compound  method  remark  formation energy referenced to solid Ti and gas-phase CH₄, HCl, NH₃ and H₂ [eV]
Ti(NH2)CpCl adsorbed on N/Ti-terminated TiN(100)  rev-vdW-DF2  this method missed its lab check  0.74